Simulation summary

Compound & System & Method & DOS within ~0.4 eV of E$_{F}$ [states/eV per atom] & Spin polarization near the Fermi level [%] & net spin magnetization integrated over the cell [Bohr magnetons] & Maximum atom-resolved spin moment [Bohr magnetons] \\
\hline
pyrochlore gadolinium iridate & neutral oxygen self-interstitial ($\mathrm{O_{i}}$), calculated in a cell of 44 atoms & PBEsol & 0.418 & 1.38 & 55.91 & 6.843 \\